DFT results

La2Cr2CSi2 [I4/mmm], at 2 GPa by r2SCAN+rVV10 -> density of states within about 0.2 eV of the Fermi level 0.724 states/eV per atom
C15 LuNi2, in the unit cell of PuNi2 by LDA (VWN) -> density of states within about 0.2 eV of the Fermi level 0.615 states/eV per atom, largest spin moment on one atom 0.000 μB
Cr-Fe-Pt-Ni compound CrFe3PtNi [Pm] by LAK (remark: doubtful) -> density of states within about 0.2 eV of the Fermi level 0.703 states/eV per atom, spin polarisation near the Fermi level -27.28 %, largest spin moment on one atom 3.097 μB
Ta2Cr3C2N3 [P3m1], under biaxial strain of -0.75% in the (0001) plane by rSCAN -> density of states within about 0.2 eV of the Fermi level 0.234 states/eV per atom
potassium calcium niobium oxide (KCaNb2O6) [Cmmm] by r2SCAN -> density of states within about 0.2 eV of the Fermi level 0.182 states/eV per atom
Hf-Pd-Cu compound HfPdCu [I4mm], under biaxial strain of -1.5% in the (110) plane by r2SCAN+D3(BJ)-ATM -> density of states within about 0.2 eV of the Fermi level 0.353 states/eV per atom, mean Fermi velocity 5.406 10⁵ m/s, energy relative to the unstrained cell 8.771 meV/atom, mean in-plane stress, positive in tension -6.091 GPa
VIr4Si5 [P3m1] by mBEEF -> density of states within about 0.2 eV of the Fermi level 0.436 states/eV per atom
ZrSnSe4, sheet, -0.5% biaxial strain in its plane by LDA (VWN)+SOC -> density of states within about 0.2 eV of the Fermi level 0.225 states/eV per atom
Gd-Cu-Al-Ga compound Gd2Cu2AlGa5 [Amm2] by r2SCAN -> density of states within about 0.2 eV of the Fermi level 0.256 states/eV per atom, largest spin moment on one atom 7.103 μB
W-Ru compound WRu [Pmma] by vdW-DF3-opt1 -> density of states within about 0.2 eV of the Fermi level 1.046 states/eV per atom, mean Fermi velocity 3.875 10⁵ m/s
W3CrB4 [Imm2], -0.75% uniaxial strain along [100] by MS-B86bl -> density of states within about 0.2 eV of the Fermi level 0.394 states/eV per atom
Cu-Ni-Au-In compound CuNi2AuIn2 [Cmmm] by r2SCAN -> density of states within about 0.2 eV of the Fermi level 0.572 states/eV per atom
HgF [Fm-3m] by LDA -> density of states within about 0.2 eV of the Fermi level 0.430 states/eV per atom, mean Fermi velocity 5.871 10⁵ m/s
LiSc4Ir2 [R-3m] by MS2 -> density of states within about 0.2 eV of the Fermi level 0.863 states/eV per atom
Ti3Co3Ge2Si [P-62m], uniaxial ε_[11-20] = -3%, ε_⊥ = 0 by PBEsol -> density of states within about 0.2 eV of the Fermi level 0.765 states/eV per atom, largest spin moment on one atom 0.000 μB, energy relative to the unstrained cell 12.07 meV/atom, uniaxial stress, positive in tension -10.26 GPa
Cu-Co-In-Sn compound Cu2Co2In3Sn [Pmm2], in the unit cell of Cu2Au2In3Sn by PBEsol -> density of states within about 0.2 eV of the Fermi level 0.834 states/eV per atom, spin polarisation near the Fermi level -48.02 %, largest spin moment on one atom 1.381 μB